Calculated properties

AlCl3 adsorbed on the α-quartz SiO2 (0001) surface (9.7 geminal silanols nm⁻²) (associative (non-dissociative) adsorption at 0.70 nm⁻²) was studied in r2SCAN+rVV10, where its E_def(surface) equals 0.57 eV, its energy cost of distorting the adsorbate from its free geometry to its adsorbed geometry equals 0.38 eV, its adsorbate-surface interaction energy E_int at the adsorbed geometry equals -2.62 eV, its nonlocal dispersion contribution to the adsorption energy equals -0.29 eV, its change in zero-point energy upon adsorption equals 0.03 eV and its largest harmonic wavenumber of the adsorbed species equals 572 1/cm.